When AlCsTe2 (space group No. 140) is calculated with GGA-PBEsol, the calculated smallest direct gap is 2.111 eV.
We ran GGA-PBEsol on a (010)-oriented Cl6RbV surface (space group No. 12) (6.9 Å thin film) and found that its electron affinity is 6.20 eV.
We ran PET-MAD-S 1.6 (machine-learned potential) on the (11-20) surface of Rb2NaRhBr6 (space group P-3m1) (11.0 Å film) and found that its surface energy is 0.17 J/m².
When a (100)-oriented BaGa6Mg2 surface (space group No. 71) (6.5 Å thin film) is calculated with GGA-PBEsol, the surface energy is 0.82 J/m².
When substitutional indium on the copper site (site 1 of 2) in AsCu3S4 (space group No. 121) (1/12 substitution) is calculated with r²SCAN, the lattice constant a is 5.342 Å, the lattice constant c is 10.61 Å, the mean distance from the doped site to its 4 nearest neighbours is 2.481 Å and the change in volume per atom is 4.448 %.
We ran MACE-MPA-0+D3(BJ) (machine-learned potential) on a (100)-oriented Ag3Cl4Li surface (space group No. 121) (8.7 Å thin film) and found that its surface energy is 0.36 J/m².
When a (110)-oriented Ag7Cu3 surface (space group No. 99) (8.0 Å thin film) is calculated with optPBE-vdW, the work function is 4.54 eV.
We ran HSE06 on a (100)-oriented CaCuSn surface (space group No. 129) (4.4 Å thin film) (remark: doubtful) and found that its density of states within about 0.2 eV of the Fermi level is 0.434 states/eV per atom.
We ran PBEsol+DMFT on Mn3FeP2 (space group Pm) and found that its largest lasting moment of a d shell in the paramagnet is 2.951 μB and its largest instantaneous moment of a d shell is 3.249 μB.
We ran PET-OMat-S (machine-learned potential) on MnIr5 (space group P2/m) and found that its volume is 14.2 Å³ per atom.
When Pb3SSeTe (space group No. 11) is calculated with r²SCAN, the formation energy is -0.55 eV per atom.
We ran LDA on substitutional selenium on the iodine site (1-fold site) in C2I3N2Rb (space group No. 59) (1/12 substitution) and found that its calculated widest gap near the Fermi level is 2.468 eV and its calculated gap between filled and empty levels is 0.232 eV.
When a (100)-oriented ordered HgSe0.4Te0.6 surface (space group No. 119) (9.0 Å thin film) is calculated with TM, the electron affinity is 4.39 eV.
When a (11-20)-oriented Al2As2InN surface (space group No. 156) (9.6 Å thin film) is calculated with LDA, the ionization energy is 5.41 eV.
When substitutional yttrium on the lanthanum site (site 4 of 4) in Ba3La4O9 (space group No. 146) (1/8 substitution) is calculated with HSE06, the lattice constant a is 6.308 Å, the lattice constant c is 26.84 Å, the mean distance from the doped site to its 6 nearest neighbours is 2.283 Å and the change in volume per atom is -1.916 %.
When substitutional oxygen on the nitrogen site (site 4 of 5) in AsGa3In3N5 (space group No. 8) (1/15 substitution) is calculated with r2SCAN+D4, the density of states within about 0.4 eV of the Fermi level is 0.050 states/eV per atom.
We ran HSE06 on a (10-10)-oriented CuMg3Si2Y3 surface (space group No. 189) (12.4 Å thin film) and found that its density of states within about 0.2 eV of the Fermi level is 0.404 states/eV per atom.
We ran vdW-DF3-opt1 on substitutional arsenic on the selenium site (site 2 of 3) in HgSe3Zn2 (space group No. 9) (1/18 substitution) and found that its calculated gap between filled and empty levels is 0.000 eV.
When AsMg8N2Sb3 (space group No. 38) is calculated with vdW-DF3-opt2 (remark: doubtful: it includes the strain energy of another functional's geometry), the formation energy is -0.57 eV per atom.
We ran r²SCAN on a neutral Hf vacancy in Hf3PtAl3Ge2 (space group P31m) (27-atom cell) and found that its density of states within about 0.4 eV of the Fermi level is 0.490 states/eV per atom.
We ran MS-PBEl on a (110)-oriented AgCuLaY surface (space group No. 216) (10.2 Å thin film) and found that its work function is 2.84 eV.
We ran GGA-PBEsol on a (010)-oriented Mg5Rh6Sn surface (space group No. 65) (13.1 Å thin film) and found that its surface energy is 1.78 J/m².
When Ta8PdPt (space group P-1) is calculated with PET-MAD-S 1.6 (machine-learned potential), the volume is 17.4 Å³ per atom.
We ran HSE06 on substitutional antimony on the phosphorus site in a sheet of PSe4Y (1/6 substitution) and found that its ionization energy is 6.66 eV.